DFT results

Task: estimate the r2SCAN meta-GGA result for the (0001) surface of La2Y3Ge3 (P63/mcm).
Answer: surface energy 0.92 J/m²

Task: estimate the r2SCAN meta-GGA result for the (0 0 1) NiPb2Bi2 surface (P4bm) (treated as non-magnetic).
Answer: surface energy 0.22 J/m²